formula & symmetry & case & theory & remark & result \\
\hline
hexagonal WRh3(10-10) slab & P6_3/mmc & slab thickness = 4.7 Å & GGA-PBEsol & - & E_vac − E_F 5.07 eV \\
monoclinic tritin tetroxide & P2_1/c & two-dimensional (2D) nanosheet, layer count 2 & HSEsol & - & EA 2.88 eV \\
trigonal ordered TaW4.5Mo0.5(10-10) slab & P-3m1 & slab thickness = 11.6 Å & GGA-PBEsol & - & surface energy σ 3.75 J m⁻² \\
Ra2MgSb2 & Ibam & Sn substituting for Sb, 1 in 12 & DFT-LDA & doubtful: the moment doesn't fit the electron count, so bands are partly filled on this k-mesh & total spin moment m_s of the cell 0.887 μB; largest atomic spin magnetic moment 0.172 μB \\
trigonal Li2PdBr6 & P-31m & two-dimensional (2D) nanosheet, layer count 3 & vdW-DF2 & - & EA 6.49 eV \\
DyMn2Ge2 & I4/mmm & (100) surface, 3.9 Å film & PBEsol+SOC & - & total magnetic moment per atom 2.12 Bohr magnetons per atom \\
rhombohedral Bi2SbTe(11-20) slab & R-3m & slab thickness = 11.5 Å & GGA-PBEsol & doubtful & mean density of states in a window of roughly ±0.2 eV centred on E_F 0.248 states/eV per atom \\
ScMnFeB2 & I-4m2 & neutral B vacancy, 25-atom cell & HSE & - & mean density of states in a window of roughly ±0.4 eV centred on E_F 0.301 states/eV per atom; electron spin polarization in an energy window around E_F 11.55 %; total spin moment m_s of the cell 20.07 μB; largest atomic spin magnetic moment 3.004 μB \\
orthorhombic La3TiAl2O9 & Cmmm & neutral Va(La) defect (site 2 of 2), 30 atoms per supercell, pure elements as reference & BEEF-vdW & doubtful: it includes the strain energy of another functional's geometry & E_f 5.37 eV \\
rhombohedral Sr2MgV2O8 & R-3m & - & HSE & - & ρ 4.078 g/cm^3; average nearest-neighbor distance 1.828 Å; length of lattice vector a 5.639 Å; cell parameter along the c axis 19.05 Å; avg. distance from Sr to its 6 NNs 2.631 Å; avg. distance from Mg to its 6 NNs 2.361 Å \\
SiO2 & P1 & Sb substituting for Si (site 1 of 4), 1 in 16 & MS1 & - & total spin moment m_s of the cell 1 μB; largest atomic spin magnetic moment 0.230 μB \\
orthorhombic Ga2Al3P3Sb2(100) slab & Imm2 & slab thickness = 8.1 Å & HSEsol & - & ionization potential 5.71 eV \\
rhombohedral Hg3ZnSe2Te2(11-20) slab & R3m & slab thickness = 11.0 Å & AM05 & doubtful: it includes the strain energy of another functional's geometry & surface energy σ 0.13 J m⁻² \\
Cd4Zn4Te3S5 & Cm & - & r²SCAN & - & m_e* 0.15 m0 \\
Pb3CdSnTe5 & Cm & Ag substituting for Pb (site 2 of 3), 1 in 9 & HSE & doubtful: it includes the strain energy of another functional's geometry & ΔE_sub 1.22 eV \\
Ru2RhCoAl4 & R-3m & - & r²SCAN+rVV10 & - & mean density of states in a window of roughly ±0.4 eV centred on E_F 0.409 states/eV per atom \\